Simulation summary

## PbSn$_{2}$Si [P$\bar{6}$m2, #187], uniaxial strain ∥ [0001]: -3%
r2SCAN+SOC results
remark: doubtful
electronic DOS in a window of about ±0.2 eV centered on the Fermi energy: 0.129 states/eV per atom

## Au2In2Sb [P-3m1], -3% uniaxial strain along [11-20]
MS-B86bl results
electronic DOS in a window of about ±0.2 eV centered on the Fermi energy: 0.386 states/eV per atom

## ZnIr$_{2}$Zr [P4/mmm, #123]
WC results
electronic DOS in a window of about ±0.2 eV centered on the Fermi energy: 0.226 states/eV per atom
mean magnitude of the group velocity on the Fermi surface: 5.677 10⁵ m/s

## Ni$_{2}$Ta [Fd$\bar{3}$m, #227]
OFR2 results
electronic DOS in a window of about ±0.2 eV centered on the Fermi energy: 1.433 states/eV per atom

## InCd$_{2}$N [P6$_{3}$/mmc, #194]
DFT (PBEsol) results
electronic DOS in a window of about ±0.2 eV centered on the Fermi energy: 0.465 states/eV per atom

## In$_{2}$ZrSi [I4/mmm, #139]
SCAN+rVV10 results
electronic DOS in a window of about ±0.2 eV centered on the Fermi energy: 0.491 states/eV per atom
mean magnitude of the group velocity on the Fermi surface: 5.627 10⁵ m/s

## CoGe$_{2}$ [Pnnm, #58]
LAK results
electronic DOS in a window of about ±0.2 eV centered on the Fermi energy: 0.376 states/eV per atom

## MgZrZn [P4/nmm], +3.6% biaxial strain in the (001) plane
DFT-LDA results
electronic DOS in a window of about ±0.2 eV centered on the Fermi energy: 0.697 states/eV per atom
mean in-plane normal stress in the tension-positive convention: 0.820 GPa

## Al$_{2}$NP [P$\bar{4}$m2, #115], uniaxial strain ∥ [100]: -2.4%
HSE06 hybrid DFT results
remark: doubtful: the average over energy may be far from the value at the Fermi level itself, and can even change the other way
electronic DOS in a window of about ±0.2 eV centered on the Fermi energy: 0.059 states/eV per atom

## MoSi2-type PdTi$_{2}$
r2SCAN+SOC results
electronic DOS in a window of about ±0.2 eV centered on the Fermi energy: 0.588 states/eV per atom
mean magnitude of the group velocity on the Fermi surface: 4.483 10⁵ m/s

## Zr2TiAu [P4/mmm], on the lattice of Zr2TiCu
r2SCAN meta-GGA results
electronic DOS in a window of about ±0.2 eV centered on the Fermi energy: 0.804 states/eV per atom
orientationally averaged unscreened plasma frequency: 3.588 eV
free-carrier plasma energy in the ab plane: 3.990 eV
bare c-axis plasma frequency ω$_{p}$,c: 2.605 eV
orientation-averaged ρλ product: 13.31 10⁻¹⁶ Ω m²
basal-plane resistivity scaling figure of merit (ρ$_{0λ}$): 10.82 10⁻¹⁶ Ω m²

## CMo$_{2}$ [P$\bar{3}$m1, #164], (10$\bar{1}$0)-plane biaxial strain: +1.5%
WC results
electronic DOS in a window of about ±0.2 eV centered on the Fermi energy: 0.501 states/eV per atom
mean magnitude of the group velocity on the Fermi surface: 6.105 10⁵ m/s
strain energy: 9.671 meV/atom
mean in-plane normal stress in the tension-positive convention: 8.101 GPa

## PdTi$_{5}$ [P4/mmm, #123]
DFT-LDA results
electronic DOS in a window of about ±0.2 eV centered on the Fermi energy: 1.306 states/eV per atom

## ScCa$_{2}$C$_{3}$ [Immm, #71], at the lattice parameters of Ca$_{2}$ScO$_{3}$
r2SCAN meta-GGA results
electronic DOS in a window of about ±0.2 eV centered on the Fermi energy: 1.028 states/eV per atom
orientationally averaged unscreened plasma frequency: 4.943 eV
orientation-averaged ρλ product: 7.381 10⁻¹⁶ Ω m²

## MgYCu2 [Fm-3m], on the lattice of MgScCu2
revTPSS results
electronic DOS in a window of about ±0.2 eV centered on the Fermi energy: 0.760 states/eV per atom
mean magnitude of the group velocity on the Fermi surface: 4.589 10⁵ m/s

## ordered Sn$_{0.5}$Ge$_{0.5}$ [Cm, #8], at the lattice parameters of AlGe
HISS results
electronic DOS in a window of about ±0.2 eV centered on the Fermi energy: 0.374 states/eV per atom
mean magnitude of the group velocity on the Fermi surface: 12.39 10⁵ m/s